DFT results

Crystal; Symmetry; Case; Functional; Result
intermetallic Ti2Pt2Pd (100); P4/mbm; 3.6 Å slab; PBEsol; specific surface energy 2.02 J m-2
La6As2P3S; C2/m; neutral As on the P site (As_P) (site 2 of 2), 36-atom cell, μ_i = μ_i(pure element); PBEsol; formation energy 0.11 eV